formula & symmetry & case & theory & remark & result \\
\hline
CdZnSiO₄ & Cm, No. 8 & antimony on the zinc site (SbZn) (3-fold site), on 1 of 4 sublattice sites & r²SCAN & - & ΔE_sub 2.14 eV \\
KCNS & - & (010) surface slab, approximately 13 Å thick, with Te on the outermost S sites & GGA-PBEsol & - & nearest-neighbor distance averaged over all atoms 1.733 Å; distance between the outermost atomic planes 12.96 Å; nearest-neighbour distance from a substitution site to the rest of the slab 2.002 Å \\
In3Te2S2 & P-1 & - & r²SCAN & - & lattice parameter a 4.023 Å; b-axis lattice constant 6.921 Å; cell parameter along the c axis 7.101 Å; calculated density 5.872 g cm⁻³; nearest-neighbor distance averaged over all atoms 2.743 Å; average bond length from S to its 5 closest atoms 2.787 Å \\
Zr2TiGeO8 & C2/m & neutral Zr vacancy, 36-atom cell, from the pure elements & MACE-MPA-0+D3(BJ) (machine-learned potential) & - & E_form 15.17 eV \\
Cu2Sb2S5 & - & Sn substituting for Sb in a sheet, 1 in 8 & HISS+SOC & doubtful & work function φ 6.63 eV \\
SrRu₂O₆ & P3̄1m, No. 162 & selenium on the oxygen site (SeO), on 1 of 18 sublattice sites & r²SCAN & - & lattice parameter a 5.306 Å; cell parameter along the c axis 5.195 Å; mean dopant-site bond length (CN = 2) 2.398 Å; change in average atomic volume 3.306 % \\
Fe₂PdAl₂B₂ (100) surface & Cmmm, No. 65 & slab thickness = 7.2 Å & HISS & doubtful & work function φ 4.33 eV \\
Cd₃ZnO₄ & Cmmm, No. 65 & neutral cadmium vacancy (VCd) (site 2 of 2), 32-atom cell, chemical potentials of the pure elements & HSE06 & doubtful: it includes the strain energy of another functional's geometry & E_form 5.12 eV \\
TiTaMoRh & F-43m & (110) surface, 6.6 Å film & HSEsol+SOC & - & work function φ 4.68 eV \\
Rh₂NiInB & P4/mmm, No. 123 & neutral antisite indium on the rhodium sublattice (InRh), cell size N_atoms = 30 & r²SCAN & - & mean outward NN displacement Δr around the defect 0.111 Å; largest displacement magnitude among host-lattice atoms 0.210 Å \\
K₂SnSe₃ & P1̄, No. 2 & neutral antisite selenium on the tin sublattice (SeSn), 36-atom cell, chemical potentials of the pure elements & GGA-PBEsol & - & E_form 1.92 eV \\
La₄PdAg₃ (110) surface & P4/mmm, No. 123 & slab thickness = 13.2 Å & v2-sregTM & - & work function φ 2.92 eV \\